Computed values

Crystal & Space group & Method & Remark & Maximum zone-center phonon frequency (no LO-TO splitting) [cm^-1] \\
\hline
molybdenum hemicarbide & #164 & PET-MAD-S 1.6 (machine-learned potential) & without LO-TO splitting & 612 \\